Calculated properties

amorphous HfO2 surface at a coverage of 6.7 OH per nm², intact adsorbed MoOCl4, surface concentration Γ = 0.84 nm⁻²
functional: r²SCAN on r²SCAN+rVV10 geometries
remark: one small patch, and a learned potential made the glass; at best metastable, as a reacted form is lower; a bond of the surface opens
vacuum-level shift upon adsorption (vs. the adsorbate-free surface): 0.67 eV

gaseous OsI4, name: osmium tetraiodide
functional: ωB97X-D3(BJ)
ZPVE: 0.074 eV
smallest harmonic wavenumber: 42 cm-1
highest ν_harm: 256 cm-1